First-principles data

infinite-layer SrFeO2 (P4/mmm), (112) surface; DFT (r2SCAN) (remark: may be polar); surface energy 1.5 J/m^2
tetragonal Sc2AlSi2 (P4/mbm), (310) surface; r²SCAN+rVV10; surface energy 1.5 J/m^2
defect chalcopyrite ZnGa2S4, (102) surface; DFT (r2SCAN); surface energy 0.7 J/m^2
monoclinic KSn4Te5 (C2/m), (31-2) surface; r²SCAN+rVV10; surface energy 0.3 J/m^2
BaNb2O6 (C2221), (021) surface; DFT (r2SCAN); surface energy 1.0 J/m^2
tetragonal Bi2OTe2 (P4/nmm), (001) surface; r²SCAN+rVV10; surface energy 0.2 J/m^2
tetragonal RaCu2O2 (I41/amd), (101) surface; DFT (r2SCAN); surface energy 0.8 J/m^2
monoclinic LaMg4O(BO3)3 (Cm), (11-1) surface; DFT (r2SCAN) (remark: may be polar); surface energy 1.0 J/m^2
triclinic Cu2ZnGeTeS3 (P1), (101) surface; DFT (r2SCAN); surface energy 0.5 J/m^2
monoclinic RbCuBr2 (C2/c), (22-1) surface; r²SCAN+rVV10; surface energy 0.2 J/m^2
monoclinic SrLaFeRuO6 (Pc), (10-2) surface; DFT (r2SCAN); surface energy 1.4 J/m^2
orthorhombic SmIrSb (Pnma), (301) surface; r²SCAN+rVV10; surface energy 1.5 J/m^2
orthorhombic AgZnGaTe3 (C2221), (011) surface; DFT (r2SCAN); surface energy 0.3 J/m^2
orthorhombic Nb2Cr2C3 (Cmcm), (131) surface; DFT (r2SCAN); surface energy 2.2 J/m^2
tetragonal Pd3Pt2 (I4/mmm), (107) surface; DFT-PBEsol; surface energy 1.9 J/m^2
MgBeSn2P4 (I-4), (121) surface; r²SCAN+rVV10; surface energy 1.0 J/m^2
tetragonal Y5GaTe4 (I4/m), (001) surface; r²SCAN+rVV10; surface energy 0.7 J/m^2
orthorhombic K2CdO2 (Pbcn), (021) surface; DFT (r2SCAN); surface energy 0.5 J/m^2
wurtzite ZnSe (P63mc), (21-30) surface; DFT (r2SCAN); surface energy 0.4 J/m^2; vs lab value: ZnSe (F-43m): surface energy 0.6 J/m² ((110) face, fracture energy, fracture experiments)
orthorhombic BiInS2 (Pmc21), (001) surface; r²SCAN+rVV10 (remark: may be polar); surface energy 0.5 J/m^2
monoclinic MgNi2W3O12 (P2/c), (31-1) surface; r²SCAN+U; surface energy 0.9 J/m^2
orthorhombic YInSe3 (Cmc21), (010) surface; r²SCAN+rVV10; surface energy 0.1 J/m^2
Eu2RhH6 (Fm-3m), (331) surface; DFT (r2SCAN); surface energy 0.7 J/m^2
triclinic LaBi3Ni4O12 (P1), (010) surface; r²SCAN+U (remark: may be polar); surface energy 0.9 J/m^2
SrCa2AlN3 (P21/c), (10-2) surface; DFT (r2SCAN); surface energy 1.2 J/m^2
monoclinic Cd2(SO4)(OH)2 (C2/c), (22-1) surface; DFT (r2SCAN); surface energy 0.5 J/m^2
cubic CaIn2O4 (Fd-3m), (100) surface; DFT (r2SCAN) (remark: may be polar); surface energy 1.6 J/m^2
orthorhombic Y2TeO6 (P212121), (010) surface; DFT (r2SCAN); surface energy 1.3 J/m^2
triclinic Sr3LaFe2Ta2O12 (P1), (101) surface; DFT (r2SCAN); surface energy 1.2 J/m^2
monoclinic HfTi5C3 (C2/m), (010) surface; DFT (r2SCAN); surface energy 2.5 J/m^2
hexagonal MgFe6Ge6 (P6/mmm), (0001) surface; DFT (r2SCAN); surface energy 1.3 J/m^2
tetragonal Cu3SbTe4 (I-42m), (102) surface; DFT (r2SCAN); surface energy 0.3 J/m^2